Calculated properties

At the harmonic transition-state theory on optB88-vdW//rev-vdW-DF2 level, the reaction N2H4* → 2 NH2* on Ir(111) precovered with 1.9 (Cp) per nm² (1.61 nm² cell) (remark: the same calculation in rev-vdW-DF2 missed its lab check on clean surfaces' barriers; the layer rearranges into a lower form than its reference; the layer has a lower arrangement that the search missed) shows a log10 of the reverse rate constant in s⁻¹ at 300 °C, per site at unit coverages of 2.1. At the RPBE//r2SCAN+rVV10 level, the etch reaction SnF4(s) + CF3COOH(g) → SnF3(CF3COO)(g) + HF(g) of bulk crystalline SnF$_{4}$ (space group I4/mmm) (remark: only r2SCAN+rVV10 has a lab check's verdict) shows an overall ΔE per removed atom of 0.41 eV. According to harmonic transition-state theory on optB88-vdW//rev-vdW-DF2, the step in which adsorbed Al(C2H5)3F and adsorbed RuF4 react to give adsorbed Al(C2H5)2F and adsorbed Ru(C2H5)F4 on Al/Ru-terminated RuAl(110) (remark: the same calculation in rev-vdW-DF2 missed its lab check on barriers; a bond is so stretched that an adsorbate may be little more than its pieces; the barrier may be far too high, as the path may not begin at the reactant's lowest pose; the path's real top is probably higher; only an estimate, as no saddle converged; further bonds break past the saddle) has a log10 of the forward rate coefficient in s⁻¹ per surface site at 200 °C, for unit coverages of the reactants of -5.9, a log10 of the forward rate coefficient in s⁻¹ per surface site at 300 °C, for unit coverages of the reactants of -2.5 and a log10 of the forward rate coefficient in s⁻¹ per surface site at 400 °C, for unit coverages of the reactants of 0.0. At the HSE06 hybrid DFT level, a complex of a zirconium-for-aluminum substitution and a zirconium-for-aluminum substitution in alpha-alumina (charge -1, spin 1/2, about Ci symmetry, nucleus: Zr with 6 O at 2.07 to 2.23 Å, part of the defect and with the most spin, mean of 2 alike) shows a site spin magnetisation (Voronoi-cell integration) of 0.334 electrons, a s-orbital spin population in the atom's PAW sphere of 0.024 electrons, a N$_{p}$↑ − N$_{p}$↓ in the atom's PAW sphere of 0.001 electrons, a d-projected spin magnetization within the atom's PAW sphere of 0.230 electrons and an atomic f spin population ρ$_{f}$ (PAW sphere) of 0.002 electrons. According to HSE06 hybrid DFT, interstitial silver in gallium nitride (charge +2, spin 1/2, about Cs symmetry, nucleus: Ga with 4 N at 1.88 to 2.03 Å and 1 Ag at 2.53 Å, 4.24 Å from the atom with the most spin, mean of 2 alike) (remark: the isotropic part lacks core polarization) has an isotropic hyperfine parameter a(⁶⁹Ga) of -9.23 MHz and an anisotropic part (A∥ − a$_{iso}$)/2 of the ⁶⁹Ga hyperfine interaction of 0.64 MHz. According to r2SCAN+rVV10, initially bare Si(111), with adatoms and rest atoms (2×2), after adsorbing 3.9 Br per nm² (1.53 nm² cell) (remark: this method missed its lab check on level shifts) has a vacuum level shift relative to the unmodified surface, referenced to the electrostatic potential deep in the slab of 0.40 eV. At the r2SCAN-D4//ωB97X-D3(BJ) level, the electron-impact fragmentation of Cr(CO)$_{5}$(N$_{2}$) gas into the anion Cr(CO)$_{5}$⁻ and the cation N$_{2}$⁺ (remark: not checked against measurements) shows a thermochemical threshold E$_{th}$(0 K) of 14.16 eV. According to harmonic transition-state theory on r2SCAN+rVV10//rev-vdW-DF2, the reaction COH* → CO* + H* on Al-terminated Ni2Al3(10-11) (remark: the same calculation in rev-vdW-DF2 missed its lab check on barriers) has a 200 °C forward rate constant, log10(k/s⁻¹) of 0.2, a 300 °C forward rate constant, log10(k/s⁻¹) of 2.3, a 400 °C forward rate constant, log10(k/s⁻¹) of 3.8 and a log10 of the reverse rate constant in s⁻¹ at 300 °C, per site at unit coverages of -4.1. According to HSE06 on r2SCAN+rVV10 geometries, a free-standing (001) slab of tetragonal (P42/nmc) Hf$_{0.5}$Zr$_{0.5}$O$_{2}$ with 2 cation layers (indexing cell: 3.6 × 3.6 × 5.2 Å, cation order: alternating Hf/Zr planes, H$_{2}$O coverage: 2 per 26 Å² cell on each face) (remark: not checked against measurements; it may have no barrier to the lower form; the bare film was held to its symmetry; sensitive to the arrangement of H; only metastable) has a change in ionization potential relative to the bare film (from the bulk VBM, averaged over both surfaces) of -1.80 eV. According to r2SCAN+rVV10, a surface Al atom (bonded to 3 N, and to C of the adsorbate; level with the adsorbate-free surface's top heavy atom) beside reacted AlEt3 (split into C4H10Al (on Al and N) and C2H5 (on Al)) on bare (10$\bar{1}$0) face of AlN (surface coverage 1.08 nm⁻²) (remark: other products may be lower) has an Al-N bond length (min) of 1.84 Å, an Al-N bond length (max) of 1.88 Å and an interatomic distance of the Al-C bond (substrate to adsorbate) of 2.16 Å. According to r2SCAN meta-GGA, cleavage through a sheet of Ca on Mo sites in the (100) plane of molybdenum (space group No. 229) (Ca coverage 2.52 atoms nm⁻² or 1 per 4 primitive 1×1 cells, no net cell charge, cleavage through a 1.58 Å interlayer gap) (remark: r2SCAN probably overstates the clean faces' magnetism) has a tensile stress across the cleavage plane when rigidly opened by 0.25 Å of 25.6 GPa, a tensile stress across the cleavage plane when rigidly opened by 0.45 Å of 33.2 GPa, a tensile stress across the cleavage plane when rigidly opened by 0.65 Å of 34.8 GPa, a tensile stress across the cleavage plane when rigidly opened by 0.9 Å of 32.0 GPa, a tensile stress across the cleavage plane when rigidly opened by 1.4 Å of 21.8 GPa and a tensile stress across the cleavage plane when rigidly opened by 2.2 Å of 10.7 GPa. According to r2SCAN+rVV10, polar orthorhombic (Pca21) Hf0.5Zr0.5O2 with Sc on 6.25% of the cation sites and H on 3.12% of the anion sites (stress-free, one quasi-random Hf15Zr15Sc2O62H2 cell) has a cell volume divided by the number of cation sites of 33.42 Å3 and a mean polar off-site displacement of the anion sublattice from fluorite of 0.282 Å. At the r2SCAN meta-GGA level, an In atom (bonded to 5 O; 3.83 Å from the defect) at interstitial H (charge -1; as a hydroxyl; nearest metals Zn at 2.4 Å, In at 2.7 Å, In at 2.8 Å, In at 2.8 Å and Ga at 3.4 Å) in amorphous In-Ga-Zn oxide (In:Ga:Zn = 4:2:3) (remark: not checked against measurements; a learned potential made the glass; it may ionize in a larger cell; metals trap two of the electrons, and in HSE06 such forms are almost never as stable as charge +1; includes a lasting rearrangement of the glass; without the cell's charged background, about 0.2 eV higher per unit of positive charge; with the core hole its sign may differ) shows an In 1s BE shift (initial state only) vs. mean In BE of the defect-free film of 0.17 eV and an initial-state In 1s core-level shift (CLS) from the same atom's binding energy in the pristine structure of -0.14 eV. According to optB86b-vdW on r2SCAN geometries, an yttrium-for-aluminum substitution in scandium trialuminide (space group No. 221) (element-rich limits at μ$_{i}$ = μ$_{i}$(pure element) or where a vacancy formation energy reaches zero, other compounds neglected) (remark: not checked against measurements) has a dissolution energy of Y from bulk Y (Al-rich) of 1.67 eV and a dissolution energy of Y from bulk Y (Sc-rich) of 1.03 eV. According to DD-r2SCAN, a magnesium-for-aluminum substitution in rhombohedral lanthanum aluminate (net magnetization 2 μB (q = +1), 1 μB (q = 0)) (remark: from an extrapolated curve; such barriers missed their lab check, and real ones can be far lower) has a classical hole-capture energy barrier from the crossing of the configuration-coordinate curves, initial charge 0 of 0.02 eV and a ΔE$_{b}$ for h⁺ capture (Marcus), initial charge state 0 of 0.06 eV. According to RPBE, Mg_2 on clean TiC(100) (lowest-energy structure found, unreacted with the surface) (remark: the same calculation in r2SCAN+rVV10 missed its lab check) has an E$_{b}$ = [n E$_{adatom}$/slab − E$_{cluster}$/slab − (n − 1) E$_{slab}$]/n of 0.32 eV, a ΔE for detaching one adatom to infinite separation on the surface of 0.64 eV, an energy per atom above the bulk-metal reference of 0.55 eV and an E$_{b}$/n relative to isolated gas-phase atoms (positive = bound) of 0.78 eV.